First-principles data

When AlAu3Hf4N2 in P-3m1, trigonal is calculated with r²SCAN, the shear modulus is 71 GPa and the Young's modulus is 186 GPa.